crystal; case; method; remark; result
a-InGaZnO (In:Ga:Zn = 3:1:1); "In atom (with a share of the trapped electrons; neighbours O at 2.09, 2.15 and 2.17 Å; nearest metal Zn at 2.60 Å; 4.52 Å from the defect) at interstitial H (charge -1; as a hydroxyl; nearest metals Zn at 2.4 Å, In at 2.6 Å, Ga at 2.6 Å, In at 2.7 Å and In at 2.9 Å)"; HSE06 ΔSCF on r2SCAN geometries; "not checked against measurements; a learned potential made the glass; metals trap two of the electrons, and in HSE06 such forms are almost never as stable as charge +1; includes a lasting rearrangement of the glass; without the cell's charged background, about 0.2 eV higher per unit of positive charge"; In 3d core-level binding energy shift relative to the In average in the defect-free film -0.30 eV
amorphous SiO2 film on amorphous InGaZnO4; "In atom (bonded to 5 O at 2.01 to 2.15 Å; 3.8 Å from the defect's centre; 4.8 Å into the amorphous InGaZnO4 from the interface) at interstitial O (charge 0; 3.2 Å into the amorphous InGaZnO4 from the interface) in a stack"; PBEsol ΔSCF on HSE06 geometries; "atoms' shifts narrowly missed their lab check; one small model of the interface; includes a wider rearrangement of the stack"; "indium 3d binding energy minus its average over the interior of the amorphous InGaZnO4 lacking the defect -0.10 eV; In 3d ΔBE (initial-state part, ref. mean BE inside a-InGaZnO4 without the defect) -0.13 eV; core-hole screening part of the indium 3d XPS peak shift from the mean position inside the defect-free amorphous InGaZnO4 layer 0.03 eV"
amorphous In-Ga-Zn oxide (In:Ga:Zn = 2:1:3); "In atom (neighbours O at 2.09, 2.12, 2.17 and 2.19 Å; H at 1.80 Å; nearest metal In at 3.29 Å; 1.8 Å from the defect) at an O vacancy holding one H (charge -1; as H on metal; the missing O was bonded to 3 In and 1 Zn; nearest metals In at 2.0 Å, Zn at 2.4 Å, In at 2.4 Å, In at 2.5 Å and Zn at 2.9 Å)"; r2SCAN ΔSCF; "not checked against measurements; a learned potential made the glass; metals trap two of the electrons, and in HSE06 such forms are almost never as stable as charge +1; includes a lasting rearrangement of the glass; without the cell's charged background, about 0.2 eV higher per unit of positive charge"; In 3d core-level binding energy shift relative to the In average in the defect-free film 0.40 eV
a-InGaZnO (In:Ga:Zn = 1:3:2); "In atom (with a share of the trapped electrons; neighbours O at 2.16, 2.25, 2.27 and 2.28 Å; nearest metal Zn at 2.72 Å; 1.8 Å from the defect) at an O vacancy (charge 0; the missing O was bonded to 2 In and 2 Zn; nearest metals Zn at 1.4 Å, In at 1.8 Å, Zn at 2.3 Å, In at 3.1 Å and Zn at 3.2 Å)"; r2SCAN ΔSCF; "not checked against measurements; a learned potential made the glass"; In 3d core-level binding energy shift relative to the In average in the defect-free film -0.27 eV
a-InGaZnO (In:Ga:Zn = 2:3:1); "In atom (neighbours O at 2.09, 2.14, 2.16, 2.21 and 2.47 Å; H at 1.96 Å; nearest metal Zn at 2.97 Å; 1.96 Å from the defect) at interstitial H (charge -1; as H on metal; nearest metals In at 2.0 Å, In at 2.0 Å, Ga at 2.6 Å, Zn at 3.2 Å and In at 3.3 Å)"; HSE06 ΔSCF on r2SCAN geometries; "not checked against measurements; a learned potential made the glass; usually not the lowest form at this charge; without the cell's charged background, about 0.2 eV higher per unit of positive charge"; In 3d core-level binding energy shift relative to the In average in the defect-free film -0.19 eV
a-In-Zn-O (cation ratio In:Zn = 1:5); "In atom (neighbours O at 2.02, 2.08, 2.20, 2.24, 2.26 and 2.49 Å; nearest metal Zn at 2.85 Å; 2.74 Å from the defect) at interstitial H (charge +1; as a hydroxyl; nearest metals Zn at 2.4 Å, Zn at 2.4 Å, Zn at 2.6 Å, Zn at 2.6 Å and In at 2.7 Å)"; r2SCAN ΔSCF; "not checked against measurements; a learned potential made the glass; without the cell's charged background, about 0.2 eV higher per unit of positive charge"; In 3d core-level binding energy shift relative to the In average in the defect-free film -0.17 eV
a-InGaZnO (In:Ga:Zn = 4:1:1); "In atom (neighbours O at 2.12, 2.16, 2.19, 2.20 and 2.21 Å; H at 1.80 Å; nearest metal In at 2.96 Å; 1.8 Å from the defect) at an O vacancy holding two H (charge 0; as two H on metals; the missing O was bonded to 4 In; nearest metals In at 2.1 Å, In at 2.2 Å, In at 2.3 Å, In at 2.4 Å and Ga at 3.2 Å)"; HSE06 ΔSCF on r2SCAN geometries; "not checked against measurements; a learned potential made the glass"; In 3d core-level binding energy shift relative to the In average in the defect-free film -0.15 eV
amorphous In-Ga-Zn oxide (In:Ga:Zn = 3:2:1); "In atom (with a share of the trapped electrons; neighbours O at 2.12, 2.18, 2.26 and 2.45 Å; nearest metal Ga at 3.10 Å; 1.76 Å from the defect) at an O vacancy (charge 0; the missing O was bonded to 2 In and 1 Ga; nearest metals In at 1.5 Å, In at 1.8 Å, Ga at 2.2 Å, In at 3.6 Å and Ga at 3.7 Å)"; LAK ΔSCF on r2SCAN geometries; "not checked against measurements; a learned potential made the glass; the structure isn't a minimum in HSE06"; In 3d core-level binding energy shift relative to the In average in the defect-free film -0.23 eV
a-In-Zn-O (cation ratio In:Zn = 1:1); "In atom (with a share of the trapped electrons; neighbours O at 2.23, 2.27, 2.29 and 2.31 Å; nearest metal Zn at 2.93 Å; 1.93 Å from the defect) at an O vacancy with one H 2.3 Å away (charge -1; as H on metal; the missing O was bonded to 1 In and 3 Zn; the metals nearest to the vacant site are In at 1.9 Å, Zn at 2.0 Å, Zn at 2.2 Å, Zn at 2.2 Å and In at 3.0 Å)"; LAK ΔSCF on r2SCAN geometries; "not checked against measurements; a learned potential made the glass; it may ionize in a larger cell; metals trap two of the electrons, and in HSE06 such forms are almost never as stable as charge +1; without the cell's charged background, about 0.2 eV higher per unit of positive charge"; In 3d core-level binding energy shift relative to the In average in the defect-free film -0.55 eV
cadmium(II) telluride; In–Cl defect pair (In_Cd–Cl_Te), charge 0, atom: In with 3 Te at 3.10 Å and 1 Cl at 3.31 Å, part of the defect; PBEsol ΔSCF on r2SCAN geometries; such values missed their lab check, which had only other elements; In 3d core-level shift with respect to In_Cd in the +1 charge state -1.19 eV
amorphous In-Ga-Zn oxide (In:Ga:Zn = 2:1:2); "In atom (with a share of the trapped electrons; neighbours O at 2.10, 2.15, 2.32 and 2.49 Å; nearest metal Zn at 2.54 Å; 1.97 Å from the defect) at an O vacancy with one H 2.2 Å away (charge -1; as H on metal; the missing O was bonded to 2 In and 1 Zn; the metals nearest to the vacant site are Zn at 1.7 Å, In at 2.0 Å, In at 2.4 Å, Zn at 2.9 Å and Ga at 3.5 Å)"; HSE06 ΔSCF on r2SCAN geometries; "not checked against measurements; a learned potential made the glass; metals trap two of the electrons, and in HSE06 such forms are almost never as stable as charge +1; without the cell's charged background, about 0.2 eV higher per unit of positive charge"; In 3d core-level binding energy shift relative to the In average in the defect-free film -0.55 eV
a-In-Ga-O (cation ratio In:Ga = 1:1); "In atom (neighbours O at 2.05, 2.10, 2.14 and 2.35 Å; H at 1.80 Å; nearest metal Ga at 3.15 Å; 1.8 Å from the defect) at interstitial H (charge -1; as H on metal; nearest metals In at 1.8 Å, In at 2.0 Å, Ga at 3.1 Å, Ga at 3.5 Å and Ga at 3.7 Å)"; HSE06 ΔSCF on r2SCAN geometries; "not checked against measurements; a learned potential made the glass; usually not the lowest form at this charge; without the cell's charged background, about 0.2 eV higher per unit of positive charge"; In 3d core-level binding energy shift relative to the In average in the defect-free film 0.01 eV